Computed values

crystal	space group	system	functional	result
InAl3Sb4	I-42m	+2% biaxial strain in the (100) plane	r2SCAN	softest optical mode frequency at q = 0 (negative if unstable) 61.29 cm⁻¹
Zn3Cd3SeTe5	#156	at a pressure of 2 GPa	HSE06	softest optical mode frequency at q = 0 (negative if unstable) 19.73 cm⁻¹
ordered CdSiAs0.5P1.5	#5	at the lattice parameters of Cd2Ge2AsP3	PET-MAD-S 1.6 (machine-learned potential)	softest optical mode frequency at q = 0 (negative if unstable) 67.78 cm⁻¹
Ga3Y2N5	#44	-	PBEsol	softest optical mode frequency at q = 0 (negative if unstable) 110.8 cm⁻¹
NbYN2	#194	+3% (0001) biaxial strain	PET-OMAD-S (machine-learned potential)	softest optical mode frequency at q = 0 (negative if unstable) 114.8 cm⁻¹
SnBa3O	#221	at the lattice parameters of Sr3SnO	PET-OMat-S (machine-learned potential)	softest optical mode frequency at q = 0 (negative if unstable) 40.10 cm⁻¹
InNbO4 (indium orthoniobate)	#12	-	PBEsol	softest optical mode frequency at q = 0 (negative if unstable) 39.67 cm⁻¹; one-third of the trace of the high-frequency dielectric tensor 4.295; directionally averaged long-wavelength refractive index 2.072
Ni6CuNb	#65	at a pressure of 2 GPa	PBEsol	softest optical mode frequency at q = 0 (negative if unstable) 95.67 cm⁻¹
AgCsFr2F6	#225	-	PET-MAD-S 1.6 (machine-learned potential)	softest optical mode frequency at q = 0 (negative if unstable) -77.01 cm⁻¹
CaBr3	P-1	-	r2SCAN	softest optical mode frequency at q = 0 (negative if unstable) 39.04 cm⁻¹; one-third of the trace of the high-frequency dielectric tensor 3.855; directionally averaged long-wavelength refractive index 1.963
InZn2	#63	-	PBEsol	softest optical mode frequency at q = 0 (negative if unstable) 28.60 cm⁻¹
PbSi4C5	#160	-	r2SCAN	softest optical mode frequency at q = 0 (negative if unstable) 79.86 cm⁻¹; lattice thermal conductivity at room temperature, averaged over x, y and z 111.6 W m-1 K-1; κ_L perpendicular to c at room temperature 154.8 W m-1 K-1; isotopically pure lattice thermal conductivity κ_pure at room temperature, averaged over x, y and z 119.9 W m-1 K-1
PbFe6Si	#123	-	PBEsol	softest optical mode frequency at q = 0 (negative if unstable) 91.18 cm⁻¹
LaSb2O4I	P4/mmm	-	HSE06	softest optical mode frequency at q = 0 (negative if unstable) -39.84 cm⁻¹
ordered SnS0.25Se0.75	#47	-	r2SCAN	softest optical mode frequency at q = 0 (negative if unstable) -112.4 cm⁻¹
BeHg3S4	I-42m	+0.5% biaxial strain in the (001) plane	PET-OMAD-S (machine-learned potential)	softest optical mode frequency at q = 0 (negative if unstable) 33.69 cm⁻¹